Computed values

orthorhombic PbSnTe2 (space group #38), isolated sheet, 3 layers
functional: GGA-PBEsol
calculated smallest direct gap: 0.418 eV

AsSBr (space group P21/m), sheet, 1 layer
functional: HSE06+D3
calculated smallest direct gap: 2.399 eV

Bi3AsSe3 (space group P21/m), (010) surface, 8.4 Å film
functional: HSE
calculated smallest direct gap: 0.996 eV

Li2SrAsH (space group Cmcm), (100) surface, 8.4 Å film
functional: r2SCAN+SOC
calculated smallest direct gap: 1.826 eV

tetragonal SrCaGe(100) surface (space group #129), 12.2 Å film
functional: GGA-PBEsol
remark: doubtful: the gap is so narrow that the bands may be crossed or inverted
calculated smallest direct gap: 0.115 eV

tetragonal zircon BiVO4
functional: HSE
calculated smallest direct gap: 3.876 eV

monoclinic Bi3SbSe6(010) surface (space group #11), 4.1 Å film
functional: HSE12s
calculated smallest direct gap: 2.134 eV

trigonal TiP2O6F2 (space group #164)
functional: HISS
calculated smallest direct gap: 4.973 eV
hole effective mass (harmonic mean over directions): 1.762 m_e

Pb4SSe3 (space group C2/m), (010) surface, 10.7 Å film
functional: HISS
calculated smallest direct gap: 0.967 eV

Hg3S2Se (space group Cc), (010) surface, 19.0 Å film
functional: HISS
calculated smallest direct gap: 1.096 eV

Na2HgF4 (space group C2/m), (001) surface, 10.2 Å film
functional: r²SCAN
calculated smallest direct gap: 3.075 eV

monoclinic Sc2Zr2O7(010) surface (space group #12), 4.4 Å film
functional: HLE17
calculated smallest direct gap: 3.488 eV

tetragonal MgZnTe2(110) surface (space group #122), 15.5 Å film
functional: r²SCAN
calculated smallest direct gap: 2.601 eV

WMoS3Se (space group P2/m), sheet, 1 layer
functional: HSE12s
calculated smallest direct gap: 2.077 eV

rhombohedral Mg4SeTe3(11-20) surface (space group #160), 6.7 Å film
functional: r²SCAN
calculated smallest direct gap: 2.816 eV

monoclinic Mg3Hf2TiN6(100) surface (space group #12), 19.8 Å film
functional: optB86b-vdW
calculated smallest direct gap: 0.926 eV